Simulation summary

the dication [Ti(C3H5O3)(OH)(H2O)3]²⁺ in water (distorted octahedral, singlet, ligand bound by 1 alcohol O and 1 carboxyl O, protonated at carboxyl O; ligand, in any protonation state: L-lactate) was studied in B3LYP-D4/C-PCM with no outer waters, where its bond length from Ti to the ligand's alcohol O equals 1.798 Å, its bond length from Ti to the ligand's carboxyl O equals 2.169 Å, its bond length from Ti to hydroxide equals 1.754 Å, its shortest bond length from Ti to water equals 2.066 Å and its longest bond length from Ti to water equals 2.089 Å.